Computed values

We ran ωB97X-D3(BJ) on the homogeneous gas-phase silylation step SiCl4 + SiH4 → SiH3SiCl3 + HCl and found that its activation entropy at 298 K and 1 bar (from separated reactants, singlet path) is -124.7 J/(mol K) and its zero-point contribution to the activation enthalpy (from separated reactants, singlet path) is -1.2 kJ/mol.

We ran ωB97X-D3(BJ) on the gas-phase reaction H2O + cyclo[OSiH2OSiH2OSiH2OSiH2] → HOSiH2OSiH2OSiH2OSiH2OH (second reactant: a molecular model of a siloxane ring of four Si; surface modeled: silica) and found that its activation entropy at 298 K and 1 bar (from separated reactants, singlet path) is -151.7 J/(mol K) and its zero-point contribution to the activation enthalpy (from separated reactants, singlet path) is 2.6 kJ/mol.

When the homogeneous gas-phase silylation step WBr5 + Si2H6 → W(SiH3)Br4 + SiH3Br is calculated with ωB97X-D3(BJ), the activation entropy at 298 K and 1 bar (from separated reactants, doublet path) is -196.7 J/(mol K) and the zero-point contribution to the activation enthalpy (from separated reactants, doublet path) is 12.6 kJ/mol.

When the gas-phase protolysis Rh(acac)3 + CH3OH → Rh(CH3O)(acac)2 + Hacac (Hacac: acetylacetone (enol), acac: acetylacetonate) is calculated with ωB97X-D3(BJ), the activation entropy at 298 K and 1 bar (from separated reactants, singlet path) is -152.9 J/(mol K) and the zero-point contribution to the activation enthalpy (from separated reactants, singlet path) is -6.6 kJ/mol.

When TiBr4 + HN(CH3)2 → Ti(N(CH3)2)Br3 + HBr (protonolysis, gas phase) is calculated with ωB97X-D3(BJ), the activation entropy at 298 K and 1 bar (from separated reactants, singlet path) is -148.6 J/(mol K) and the zero-point contribution to the activation enthalpy (from separated reactants, singlet path) is -13.8 kJ/mol.

When the gas-phase silylation SiHCl3 + SiHCl3 → Si2Cl6 + H2 is calculated with ωB97X-D3(BJ), the activation entropy at 298 K and 1 bar (from separated reactants, singlet path) is -164.2 J/(mol K) and the zero-point contribution to the activation enthalpy (from separated reactants, singlet path) is -5.5 kJ/mol.

We ran ωB97X-D3(BJ) on the gas-phase abstraction Al(CH3CH(CH3)O)(CH3)2 + OH → Al(CH3CH(CH3)O)(CH2)(CH3) + H2O and found that its activation entropy at 298 K and 1 bar (from separated reactants, doublet path) is -164.1 J/(mol K) and its zero-point contribution to the activation enthalpy (from separated reactants, doublet path) is -0.4 kJ/mol.

We ran ωB97X-D3(BJ) on the gas-phase reaction MoOF4 + cyclo[NHSiH2NHSiH2] → MoO(NHSiH2NHSiH2F)F3 (second reactant: a molecular model of a silazane ring of two Si; surface modeled: silicon nitride) (remark: a structure keeps a stray imaginary mode) and found that its activation entropy at 298 K and 1 bar (from separated reactants, singlet path) is -178.8 J/(mol K) and its zero-point contribution to the activation enthalpy (from separated reactants, singlet path) is 8.5 kJ/mol.

When the gas-phase reaction MoCl5 + SiH(OSiH3)3 → Mo(Si(OSiH3)3)Cl4 + HCl (second reactant: a molecular model of a hydride; surface modeled: silica) is calculated with ωB97X-D3(BJ) (remark: another of the model's groups binds in the highest saddle, which may lie too low), the activation entropy at 298 K and 1 bar (from separated reactants, doublet path) is -212.7 J/(mol K) and the zero-point contribution to the activation enthalpy (from separated reactants, doublet path) is -2.7 kJ/mol.

We ran ωB97X-D3(BJ) on the gas-phase reaction Hf(MeCp)2(CH3)2 + SiH3OH → Hf(OSiH3)(MeCp)2(CH3) + CH4 (second reactant: a molecular model of a lone silanol, in its smallest model; surface modeled: silica) and found that its activation entropy at 298 K and 1 bar (from separated reactants, singlet path) is -191.2 J/(mol K) and its zero-point contribution to the activation enthalpy (from separated reactants, singlet path) is 4.7 kJ/mol.

When the homogeneous gas-phase silylation step Al(CH3)2Cl + SiH4 → Al(SiH3)(CH3)Cl + CH4 is calculated with ωB97X-D3(BJ), the activation entropy at 298 K and 1 bar (from separated reactants, singlet path) is -135.5 J/(mol K) and the zero-point contribution to the activation enthalpy (from separated reactants, singlet path) is 2.1 kJ/mol.

We ran ωB97X-D3(BJ) on the gas-phase addition Mo((CH3)3CN)2(N(CH3)2)2 + NH3 → Mo((CH3)3CNH)((CH3)3CN)(N(CH3)2)2(NH2) and found that its activation entropy at 298 K and 1 bar (from separated reactants, singlet path) is -188.7 J/(mol K) and its zero-point contribution to the activation enthalpy (from separated reactants, singlet path) is 1.3 kJ/mol.

We ran ωB97X-D3(BJ) on the bimolecular gas-phase abstraction step CH3 + Al(CH3)2Cl → CH4 + Al(CH2)(CH3)Cl and found that its activation entropy at 298 K and 1 bar (from separated reactants, doublet path) is -128.7 J/(mol K) and its zero-point contribution to the activation enthalpy (from separated reactants, doublet path) is -1.0 kJ/mol.

We ran ωB97X-D3(BJ) on the gas-phase oxidative addition Ir(C2H4)(acac) + H2O → IrH(C2H4)(acac)(OH) (acac: acetylacetonate) and found that its activation entropy at 298 K and 1 bar (from separated reactants, singlet path) is -157.7 J/(mol K) and its zero-point contribution to the activation enthalpy (from separated reactants, singlet path) is 1.9 kJ/mol.

We ran ωB97X-D3(BJ) on the gas-phase formation of SiBr3Cl and AlBrCl2 from SiBr4 and AlCl3 via ligand exchange and found that its activation entropy at 298 K and 1 bar (from separated reactants, singlet path) is -168.4 J/(mol K) and its zero-point contribution to the activation enthalpy (from separated reactants, singlet path) is 1.8 kJ/mol.

We ran ωB97X-D3(BJ) on the gas-phase reaction MoO2Br2 + SiF(OH)(OSiH3)2 → MoO(OSiF(OSiH3)2)(OH)Br2 (second reactant: a molecular model of a silanol beside a fluoride; surface modeled: silica) and found that its activation entropy at 298 K and 1 bar (from separated reactants, singlet path) is -231.0 J/(mol K) and its zero-point contribution to the activation enthalpy (from separated reactants, singlet path) is -2.9 kJ/mol.

When the homogeneous gas reaction MoO2Br2 + Si2H6 → MoO(SiH3O)(SiH3)Br2 (addition route) is calculated with ωB97X-D3(BJ), the activation entropy at 298 K and 1 bar (from separated reactants, singlet path) is -181.3 J/(mol K) and the zero-point contribution to the activation enthalpy (from separated reactants, singlet path) is 7.7 kJ/mol.

We ran ωB97X-D3(BJ) on the protolytic elimination of HF from TiF4 + HCl to form TiClF3 in the gas phase and found that its activation entropy at 298 K and 1 bar (from separated reactants, singlet path) is -129.1 J/(mol K) and its zero-point contribution to the activation enthalpy (from separated reactants, singlet path) is 1.4 kJ/mol.

When the gas-phase reaction NH3 + cyclo[OSiH2OSiH2OSiH2] → NH2SiH2OSiH2OSiH2OH (second reactant: a molecular model of a siloxane ring of three Si; surface modeled: silica) is calculated with ωB97X-D3(BJ), the activation entropy at 298 K and 1 bar (from separated reactants, singlet path) is -140.7 J/(mol K) and the zero-point contribution to the activation enthalpy (from separated reactants, singlet path) is 4.0 kJ/mol.

When the gas-phase protolysis Ir(acac)(CO)2 + H2O2 → Ir(OOH)(CO)2 + Hacac (Hacac: acetylacetone (enol), acac: acetylacetonate) is calculated with ωB97X-D3(BJ), the activation entropy at 298 K and 1 bar (from separated reactants, singlet path) is -164.2 J/(mol K) and the zero-point contribution to the activation enthalpy (from separated reactants, singlet path) is -0.8 kJ/mol.

We ran ωB97X-D3(BJ) on the gas-phase oxidative addition Pt(acac)2 + HCl → PtH(acac)2Cl (acac: acetylacetonate) and found that its activation entropy at 298 K and 1 bar (from separated reactants, singlet path) is -131.0 J/(mol K) and its zero-point contribution to the activation enthalpy (from separated reactants, singlet path) is 4.3 kJ/mol.

We ran ωB97X-D3(BJ) on the oxidative addition RhCl(CO)(g) + HI(g) → RhHClI(CO)(g) and found that its activation entropy at 298 K and 1 bar (from separated reactants, singlet path) is -129.9 J/(mol K) and its zero-point contribution to the activation enthalpy (from separated reactants, singlet path) is 3.5 kJ/mol.

When the gas-phase addition WO2Cl2 + HI → WO(OH)Cl2I is calculated with ωB97X-D3(BJ), the activation entropy at 298 K and 1 bar (from separated reactants, singlet path) is -147.1 J/(mol K) and the zero-point contribution to the activation enthalpy (from separated reactants, singlet path) is -0.3 kJ/mol.

We ran ωB97X-D3(BJ) on the gas-phase abstraction RuCl4 + SiH3 → RuCl3 + SiH3Cl (remark: a ground state's spin is unsure) and found that its activation entropy at 298 K and 1 bar (from separated reactants, quartet path) is -146.4 J/(mol K) and its zero-point contribution to the activation enthalpy (from separated reactants, quartet path) is 12.5 kJ/mol.